Calculated properties

Co5MoNbW (space group Amm2, No. 38), neutral V_{W} defect, supercell size: 32 atoms / r2SCAN (remark: doubtful) / DOS within ~0.4 eV of EF 0.857 states/eV per atom / spin polarisation of the electronic states near the Fermi level -16.60 % / total spin moment ms of the cell 20.05 μ_B / largest local spin magnetic moment μ_spin 1.772 μ_B
CoNi2Sn4 (space group R-3m) / LDA / DOS within ~0.4 eV of EF 0.583 states/eV per atom
Mo2N4NbTi (space group P-6m2, No. 187), neutral V_{Nb} defect, supercell size: 32 atoms / PBEsol / DOS within ~0.4 eV of EF 0.524 states/eV per atom
ordered BaPt2As0.5P0.5 (space group F222, No. 22) / r2SCAN / DOS within ~0.4 eV of EF 0.344 states/eV per atom / energy relative to the composition-weighted average of BaPt2P and BaPt2As in their I41/amd forms -8.989 meV atom⁻¹